Pt at the Ga position (Pt(Ga)) in beta-gallium(III) oxide [C2/m, #12] (charge 0, spin 1/2, on the Ga site with 6 O at a mean 2.00 Å, about C1 symmetry, nucleus: Ga with 6 O at 1.89 to 2.11 Å, 3.1 Å from the atom with the most spin) was studied in r2SCAN on HSE06 geometries (remark: the isotropic part lacks core polarization; in a test radical the isotropic part was over 25% off the all-electron value), where its isotropic ⁶⁹Ga hyperfine coupling a equals -22.7 MHz and its axial ⁶⁹Ga hyperfine coupling b (A∥ = a + 2b) equals 0.75 MHz.

A Mg–Mg defect pair (Mg(Ga)–Mg(Ga)) in gallium nitride (charge -1, spin 1/2, about Cs symmetry, nucleus: Ga with 4 N at 1.92 to 1.97 Å, 4.53 Å from the atom with the most spin, mean of 2 alike) was studied in PBEsol on HSE06 geometries (remark: the isotropic part lacks core polarization), where its isotropic ⁶⁹Ga hyperfine coupling a equals -14.0 MHz and its axial ⁶⁹Ga hyperfine coupling b (A∥ = a + 2b) equals 1.34 MHz.